DFT results

rhombohedral Cd₂Be₂S₃Se (R3m, rhombohedral), under uniaxial strain of -1.5% in the [1-100] direction, other dimensions fixed
functional: hybrid DFT (HSE06)
calculated energy gap: 2.6 eV

rhombohedral AlZn₃ (R-3m, rhombohedral)
functional: DFT (PBEsol)
remark: doubtful: the cells may differ in a second way, such as a distortion that only some of them made, so their differences needn't come from the stated change; without LO-TO splitting
top zone-centre optical mode: 260 cm^-1

rhombohedral CuAlSn₂O₆ (R3, rhombohedral)
functional: DFT (PBEsol)
V/N: 11 Å³ per atom

orthorhombic BaIr₂B₂ (Fddd, orthorhombic)
functional: DFT (r2SCAN)
DOS within ~0.2 eV of E_F: 0.201 states/eV per atom

Heusler NbRu₂Al, under uniaxial strain of +1.6% in the [001] direction, other dimensions fixed
functional: r2SCAN+SOC
calculated energy gap: 0.0 eV

tetragonal AuAg₂Zn (P4/mmm, tetragonal), lattice fixed to that of AuCu₂Zn
functional: r2SCAN+SOC
DOS within ~0.2 eV of E_F: 0.252 states/eV per atom

tetragonal Cd₃TiRh₄ (P4/mmm, tetragonal)
functional: PET-OMat-S (machine-learned potential)
C44: 76.15 GPa
Poisson's ratio (Hill): 0.338
longitudinal sound velocity v_l (polycrystalline): 4.648 km/s
polycrystalline transverse sound velocity: 2.298 km/s
θ_D^el: 302.9 K

monoclinic CdAlSiN₃ (P2₁, monoclinic), -1.5% (100) biaxial strain
functional: SevenNet-0 (machine-learned potential)
remark: without LO-TO splitting
top zone-centre optical mode: 872 cm^-1

tetragonal Ca₈LiPd₃ (P422, tetragonal)
functional: MACE-MPA-0 (machine-learned potential)
formation energy per atom: -0.4 eV/atom

cubic Mg₃ZnO₄ (P-43m, cubic), under an applied pressure of 16 GPa
functional: HSE06+BSE
index of refraction at 589 nm (excitons included): 1.845

orthorhombic LaSi₅ (Immm, orthorhombic)
functional: DFT (PBEsol)
V/N: 18 Å³ per atom

orthorhombic SrLaPt₂Ge₆ (Amm2, orthorhombic)
functional: DFT (r2SCAN)
θ_D^el: 272.4 K

MgCu2SnS4 (P-42m)
functional: DFT (r2SCAN)
ρ_calc: 4.018 g/cm3
mean nearest-neighbour (NN) spacing: 2.343 Å
unit cell dimension a: 5.518 Å
unit-cell edge length c: 5.406 Å
average of the 4 shortest interatomic distances from the S site: 2.375 Å

trigonal Mg₂SrS₃ (P-3m1, trigonal)
functional: B1WC
calculated minimum vertical band gap: 3.894 eV

rhombohedral ZnPtO₃ (R3c, rhombohedral)
functional: B3PW91
calculated energy gap: 2.6 eV

BaRaCaSO6 (F-43m)
functional: DFT (PBEsol)
Poisson's ratio (Hill): 0.264
longitudinal sound velocity v_l (polycrystalline): 5.761 km/s
polycrystalline transverse sound velocity: 3.263 km/s
θ_D^el: 459.2 K